Au5Ag4In6 (Cm), Zn substituting for Ag (site 3 of 4), 1 in 12; HSEsol; density of states within about 0.4 eV of the Fermi level 0.306 states/eV per atom
Ca2CuO3 (Immm), La substituting for Ca, 1 in 10; DFT-HSE06 (remark: doubtful: the run may have ended in a false, metastable or unconverged electronic or spin state); density of states within about 0.4 eV of the Fermi level 0.122 states/eV per atom
cubic Co2CrGa (Fm-3m), Cr-site Mo, 1 out of 8; DFT-r2SCAN; density of states within about 0.4 eV of the Fermi level 0.684 states/eV per atom; spin polarisation near the Fermi level 63.14 %; net spin moment of the cell 24.41 μB; largest spin moment on one atom 1.859 μB
rutile vanadium dioxide (P42/mnm), vanadium-site Ag, 1 out of 8; DFT-HSE06; density of states within about 0.4 eV of the Fermi level 0.083 states/eV per atom; spin polarisation near the Fermi level 99.97 %; net spin moment of the cell 4 μB; largest spin moment on one atom 0.954 μB
ZrTi4VN6 (P1), neutral Ti vacancy (site 3 of 4), 36-atom cell; DFT-r2SCAN; density of states within about 0.4 eV of the Fermi level 0.397 states/eV per atom
triclinic SeTe3TiZr (P1); optB88-vdW; density of states within about 0.4 eV of the Fermi level 0.389 states/eV per atom
hexagonal Ga3Hf3Sb3Ti7 (P-62m), neutral Hf-on-Ga antisite defect, 32-atom supercell; TM; density of states within about 0.4 eV of the Fermi level 0.843 states/eV per atom
cubic InPdRhY (F-43m); DFT-r2SCAN; density of states within about 0.4 eV of the Fermi level 0.595 states/eV per atom
tetragonal Al3ScZr12 (P4/mmm), neutral Al-on-Zr antisite defect (site 2 of 5), 32-atom supercell; r2SCAN+rVV10+SOC; density of states within about 0.4 eV of the Fermi level 0.946 states/eV per atom
monoclinic Ga5N2P2Sb (Cm), neutral Ga-site vacancy (site 3 of 5), 30-atom supercell; DFT-HSE06; density of states within about 0.4 eV of the Fermi level 0.142 states/eV per atom
tetragonal CrFe2Pt9 (P4/mmm); DFT-r2SCAN (remark: not the ground state); density of states within about 0.4 eV of the Fermi level 0.831 states/eV per atom; spin polarisation near the Fermi level 9.84 %; largest spin moment on one atom 3.609 μB
hexagonal Ga9Ni2Sr (P6/mmm), Ga-site Pb (2-fold site), 1 out of 18; r2SCAN+SOC; density of states within about 0.4 eV of the Fermi level 0.351 states/eV per atom
Cr2Co (I4/mmm); MS-PBEl; density of states within about 0.4 eV of the Fermi level 0.796 states/eV per atom
monoclinic Al4AsGa2N5 (Cm), neutral N-site vacancy (site 3 of 5), 24-atom supercell; r2SCAN+rVV10+SOC; density of states within about 0.4 eV of the Fermi level 0.126 states/eV per atom
monoclinic CNS2Sc4 (P2/m); DFT-HSE06; density of states within about 0.4 eV of the Fermi level 0.212 states/eV per atom
rhombohedral AlLa2Rh3 (R-3m), neutral La-on-Al antisite defect, 24-atom supercell; HSEsol; density of states within about 0.4 eV of the Fermi level 0.390 states/eV per atom
tetragonal CoIr5Rh4 (P4/mmm), Ir-site Ag (site 2 of 3), 20% Ag doping; DFT-PBEsol; density of states within about 0.4 eV of the Fermi level 1.161 states/eV per atom; spin polarisation near the Fermi level -4.76 %; net spin moment of the cell 1.522 μB; largest spin moment on one atom 1.421 μB
monoclinic HfSi6TaZr (P2), Ta-site Pb, 1 out of 4; HISS; density of states within about 0.4 eV of the Fermi level 0.242 states/eV per atom
MgYAg2 (P4/mmm); OFR2; density of states within about 0.4 eV of the Fermi level 0.580 states/eV per atom
trigonal AuBi2Ni (P-3m1); DFT (LDA); density of states within about 0.4 eV of the Fermi level 0.500 states/eV per atom
trigonal Mo3S6Se2Sn (P3m1); DFT (LDA); density of states within about 0.4 eV of the Fermi level 0.088 states/eV per atom
monoclinic Ge4Mo3Si4Ta (Pm), Si-site Ga (next to 3 Ge, 3 Mo, 2 Si and 1 Ta), 25% Ga doping; DFT-r2SCAN; density of states within about 0.4 eV of the Fermi level 0.369 states/eV per atom
hexagonal Ga5Ta6 (P63/mmc), Ga-site Cd (next to 8 Ta), 1 out of 20; DFT-HSE06; density of states within about 0.4 eV of the Fermi level 0.336 states/eV per atom
rhombohedral LaSbTeY (R3m), neutral Sb-site vacancy, 28-atom supercell; HISS; density of states within about 0.4 eV of the Fermi level 0.396 states/eV per atom
NbWMo2Te8 (P-6m2); rVV10; density of states within about 0.4 eV of the Fermi level 0.344 states/eV per atom
tetragonal CuPt8 (I4/mmm), Pt-site Ni (next to 2 Cu and 10 Pt), 12.5% Ni doping; rev-vdW-DF2; density of states within about 0.4 eV of the Fermi level 1.416 states/eV per atom; spin polarisation near the Fermi level -4.37 %; largest spin moment on one atom 0.222 μB
CuIn2S2Se2 (C2), neutral Se-on-Cu antisite, 35-atom cell; HSE03; density of states within about 0.4 eV of the Fermi level 0.421 states/eV per atom
tetragonal GeNi2Pt2Si (P4mm); OFR2; density of states within about 0.4 eV of the Fermi level 0.211 states/eV per atom
tetragonal chromium nitride (I4/m), Cr-site W, 1 out of 12; SG4; density of states within about 0.4 eV of the Fermi level 0.703 states/eV per atom
Pd5Al3 (P63/mcm); vdW-DF3-opt1; density of states within about 0.4 eV of the Fermi level 0.330 states/eV per atom
titanium aluminum carbide 312 MAX phase, Al-site Sb, 1 out of 8; DFT-HSE06; density of states within about 0.4 eV of the Fermi level 0.228 states/eV per atom
rhombohedral Mo7W (R-3m), Mo-site Nb (site 1 of 3), 1 out of 28; DFT-HSE06; density of states within about 0.4 eV of the Fermi level 0.430 states/eV per atom